PBEsol predicts that zinc-blende BeSe [F4̄3m] has a unit-cell parameter a of 5.135 Å, a density of 4.317 g/cm3, a mean nearest-neighbor separation of 2.223 Å, a shortest Be nearest-neighbour distance of 2.223 Å and a maximum first-shell Be–neighbour separation r_max of 2.223 Å. In experiments on it, a = 5.139 Å (sphalerite, 298 K) and the density is 4.315 g/cm³ (sphalerite).